Compound & Space group & Case & Theory & Remark & Result \\
\hline
tetragonal LiBO2 & - & vacancy on the lithium sublattice (VLi) & r²SCAN with HSE06 band edges & - & zero phonon line (electron capture at charge 0) 7.24 eV; relaxation energy (electron capture at charge 0) 1.60 eV; mean phonon energy (electron capture at charge 0) 113 meV; lower bound on the Huang Rhys factor (electron capture at charge 0) 14.2; classical barrier to nonradiative capture (electron capture at charge 0) 4.95 eV; emission peak if radiative (electron capture at charge 0) 5.64 eV \\
distorted antiperovskite Ca3AsN & - & carbon replacing arsenic (CAs) & DFT-HSE06 & - & transition level above valence band (+1/0) 0.16 eV; transition level below conduction band (+1/0) 1.54 eV; transition level above valence band (0/-1) 0.62 eV; transition level below conduction band (0/-1) 1.08 eV \\
La(CN2)Cl & P21/m & interstitial hydrogen atom (H(i)) & DD-RSH-CAM & - & transition level above valence band (+1/-1) 3.64 eV; transition level below conduction band (+1/-1) 1.92 eV \\
Ti0.25Zr0.75 & P63/mmc & random alloy & DFT-r2SCAN & - & volume 21.9 Å³ per atom \\
rhombohedral perovskite BiAlO$_3$ & - & Al-on-Bi antisite defect & DD-RSH-CAM & further charges may be stable & transition level above valence band (0/-1) 4.59 eV; transition level below conduction band (0/-1) 0.10 eV \\
MgCN2 & R-3m & native magnesium interstitial (Mg(i)), at the chemical potential limit most favorable to the defect & r²SCAN with HSE06 band edges & - & formation energy with Fermi level in mid gap 4.07 eV \\
Cu2HgGeSeS3 & Cm & vacancy on the germanium sublattice (VGe), at the chemical potential limit most favorable to the defect & r²SCAN with HSE06 band edges & - & formation energy with Fermi level at valence band top (charge +2) 2.65 eV; formation energy with Fermi level at valence band top (charge -2) 4.75 eV; formation energy with Fermi level at valence band top (charge -3) 6.11 eV; formation energy with Fermi level at valence band top (charge -4) 6.98 eV \\
KNa2YSi6O15 & Imma & vacancy on the sodium sublattice (VNa) & DD-RSH-CAM & further charges may be stable & transition level above valence band (0/-1) 3.06 eV; transition level below conduction band (0/-1) 6.53 eV \\
RbHfF5 & Cmce & native rubidium interstitial (Rb(i)) & DD-RSH-CAM & further charges may be stable & transition level above valence band (+1/0) 11.17 eV; transition level below conduction band (+1/0) 2.02 eV \\
4H-SiC & - & migration of the gallium interstitial, triply positive & DFT-HSE06 & this method missed its lab check & migration barrier (within the (0 0 1) plane) 1.65 eV \\
C16H12CdN10S2(001) & P-1 & terminated by H over CH, H, a half layer of C, a half layer of C, N, C and C, from the bulk band edges & r²SCAN+rVV10 & - & ionization potential 5.01 eV \\
ordered Cd0.5Zn0.5SnAs2(110) & I-4 & terminated by As over CdSn, from the bulk band edges & DFT-HSE06 & - & electron affinity 4.66 eV \\
HfSiO4 & I41/amd & N on O's site next to P on Si's site & DFT-HSE06 & N_O–P_Si(+6) may not be converged; the host may rearrange around N_O–P_Si(+6); N_O(+5) may not be converged; the host may rearrange around N_O(+5) & binding energy (positive if they attract) (N_O(+5) + P_Si(+1) → N_O–P_Si(+6)) -1.40 eV \\
Mg2TaN3 & C2/m & lithium replacing magnesium (LiMg), Wyckoff position 2d (0, 0.5, 0.5), growth conditions most favorable for the defect & r²SCAN with HSE06 band edges & - & formation energy with Fermi level at valence band top (charge 0) 1.84 eV; formation energy with Fermi level at valence band top (charge -1) 1.85 eV \\
wurtzite AlN & P63mc & oxygen-zirconium pair (ON–ZrAl) & PBE0 & - & binding energy (positive if they attract) (O_N(+1) + Zr_Al(+1) → O_N–Zr_Al(+2)) -0.55 eV; binding energy (positive if they attract) (O_N(+1) + Zr_Al(0) → O_N–Zr_Al(+1)) 0.43 eV; binding energy (positive if they attract) (O_N(+1) + Zr_Al(-1) → O_N–Zr_Al(0)) 1.25 eV; binding energy (positive if they attract) (O_N(-1) + Zr_Al(0) → O_N–Zr_Al(-1)) 1.58 eV; binding energy (positive if they attract) (O_N(-1) + Zr_Al(-1) → O_N–Zr_Al(-2)) 1.49 eV \\
Ba3Hf2O7(100) & I4/mmm & terminated by Ba3Hf2O7 over Ba3Hf2O7 & DFT-r2SCAN & - & calculated gap at face 3.01 eV \\
BaSn5(11-20) & P6/mmm & terminated by BaSn5 over BaSn5 & DFT-r2SCAN & - & tensile surface stress averaged over directions 0.4 N/m \\
VF5(101) & Pnma & terminated by 3 F over V (out of VF), 2 F, 2 F, F (out of VF), VF2 and F, from the bulk band edges & DFT-HSE06 & - & electron affinity 6.87 eV \\
scheelite-type LuVO4 & - & nitrogen replacing oxygen (N(O)) & r²SCAN with HSE06 band edges & further charges may be stable & unpaired electrons (charge +3) 0.00; unpaired electrons (charge +1) 0.00; unpaired electrons (charge 0) 1; unpaired electrons (charge -1) 0.00 \\
AlNbO4(010) & P2/c & terminated by 2 O over Al, from the bulk band edges & DFT-HSE06 & - & ionization potential 8.28 eV \\
beta-ZnC2O4 & - & chlorine replacing oxygen (ClO), atomic position 4e: 0.2, 0.2, 0.82 & DD-RSH-CAM & - & transition level above valence band (+1/0) 4.82 eV; transition level below conduction band (+1/0) 2.96 eV; transition level above valence band (0/-1) 6.39 eV; transition level below conduction band (0/-1) 1.39 eV \\
Lu0.7In1.3Si2O7 & C2/m & random alloy & DFT-r2SCAN & - & mean nearest neighbour distances (Lu–O) 2.22 Å; mean nearest neighbour distances (In–O) 2.18 Å \\
ordered ZnSn0.5Si0.5As2 & I-4 & silicon-on-tin antisite (SiSn), at the chemical potential limit most favorable to the defect & r²SCAN with HSE06 band edges & - & formation energy with Fermi level at valence band top (charge 0) 0.11 eV \\
La2CuSbS5(100) & Ima2 & terminated by a half layer of LaSbS over 2 S & DFT-r2SCAN & - & outer atoms move out from slab middle (Sb) 0.05 Å; outer atoms move out from slab middle (S) 1.03 Å; outer atoms move out from slab middle (La) -0.28 Å \\